PBEsol on HSE06 geometries predicts that B on C's site next to F on C's site in 4H-SiC [P63mc] (4H polytype, charge +1, spin 1/2, on the quasi-cubic site of C and the quasi-cubic site of C, about C1 symmetry, nucleus: B with 4 Si at 1.87 to 1.96 Å, part of the defect, 4.9 Å from the atom with the most spin) (remark: this charge is never the stable one) has an isotropic ¹¹B hyperfine coupling constant of -1.08 MHz, an axial part b of the boron-11 hyperfine tensor (where A∥ = a + 2b) of 1.78 MHz, a C$_Q$(¹¹B) of 0.57 MHz and a spin density integrated over the atom's Voronoi cell of 0.021 electrons.
r²SCAN on HSE06 geometries predicts that a Co interstitial defect next to a substitutional B atom in silicon-I (charge 0, spin 1, about C3v symmetry, nucleus: B with 4 Si at 2.09 to 2.15 Å and 1 Co at 2.17 Å, part of the defect, 2.17 Å from the atom with the most spin) (remark: in a test radical the isotropic part was over 25% off the all-electron value) has an isotropic ¹¹B hyperfine coupling constant of 7.13 MHz and an axial part b of the boron-11 hyperfine tensor (where A∥ = a + 2b) of 0.06 MHz.
DD-PBE0 on HSE06 geometries predicts that a vacancy of B next to a vacancy of N in BN [F-43m] (charge +1, spin 1/2, about Cs symmetry, nucleus: B with 4 N at 1.47 to 1.60 Å, 3.06 Å from the atom with the most spin, mean of 2 alike) has an isotropic ¹¹B hyperfine coupling constant of -3.82 MHz, an axial part b of the boron-11 hyperfine tensor (where A∥ = a + 2b) of 0.75 MHz, a C$_Q$(¹¹B) of -1.36 MHz and a spin density integrated over the atom's Voronoi cell of -0.002 electrons.
PBEsol on HSE06 geometries gives a Si-site vacancy next to a B dopant on a Ge site in zincblende SiGe (an ordered alloy, charge -1, spin 1, about C3v symmetry, nucleus: B with 3 Si at 2.04 Å, part of the defect, 4.22 Å from the atom with the most spin) (remark: the ground state is unsure) an isotropic ¹¹B hyperfine coupling constant of 0.07 MHz, an axial part b of the boron-11 hyperfine tensor (where A∥ = a + 2b) of -0.24 MHz, a C$_Q$(¹¹B) of 3.19 MHz and a spin density integrated over the atom's Voronoi cell of 0.009 electrons.